Computed values

crystal & symmetry & functional & result & lab value \\
\hline
RhAuAl$_{4}$ & I4$_{1}$/amd, #141 & r2SCAN meta-GGA & bandwidth of hyperbolic dispersion 0.00 eV; C*$_{ab}$ 34; CIE 1976 lightness (L*) 89; red–green coordinate a* -2; b* (yellowness/blueness) 34; smallest principal plasma frequency ħω_p 7.08 eV & - \\
BiBr3 & Cmcm & r²SCAN+D4 & net magnetic moment μ 0.00 μ_B/atom & - \\
ZrSiS & P4/nmm, #129 & r2SCAN meta-GGA & r2SCAN electron-phonon resistivity at 300 K in the lowest-resistivity direction 13.76 μΩ·cm & - \\
BaMgSi & Pnma, #62 & r²SCAN+rVV10 & D$_{calc}$ 3.83 g/cm^3; decomposition energy (negative if stable) 49 meV per atom; cohesive energy per atom 3.40 eV atom⁻¹ & BaMgSi (anti-PbFCl type, P4/nmm): density 3.81 g/cm³ (directly measured density) \\
RbKPdTe$_{2}$ & Imm2, #44 & r²SCAN+rVV10 & D$_{calc}$ 4.54 g/cm^3; decomposition energy (negative if stable) 42 meV per atom; cohesive energy per atom 3.13 eV atom⁻¹ & - \\
Y$_{2}$SiCl$_{2}$ & P$\bar{3}$m1, #164 & r²SCAN's bands fitted to HSE06's (with spin-orbit coupling) & signed HSE06+SOC energy gap of the underlying bands (negative = overlap) 0.28 eV & - \\
CsKAu$_{2}$S$_{2}$ & Amm2, #38 & r²SCAN+rVV10 & ΔH$_{f}$ -0.85 eV atom⁻¹ & - \\
K$_{3}$NaAu$_{2}$As$_{2}$ & P2$_{1}$/m, #11 & HSE06 hybrid DFT & calculated E$_{g}$ (direct) 1.38 eV & - \\